Simulation summary

When a bcc Fe(111) slab (8.1 Å film) is calculated with PBEsol, the spin polarization near EF is 12.31 % and the highest spin moment of any atom is 2.746 Bohr magnetons.
When the (11-20) face of NiFe intermetallic in P-6m2, #187 (6.2 Å film) is calculated with PBEsol (remark: doubtful), the spin polarization near EF is -69.67 %.
We ran PBEsol on the neutral point defect Va_V (site 1 of 2) in VSiC2 in P3m1, #156 (32-atom cell) and found that its spin polarization near EF is 2.16 %, its total magnetic moment per cell is 0.145 Bohr magnetons and its highest spin moment of any atom is 0.025 Bohr magnetons.
When the (110) face of TiCo intermetallic in Pm-3m, #221 (16.6 Å film) is calculated with PBEsol, the spin polarization near EF is 9.45 %.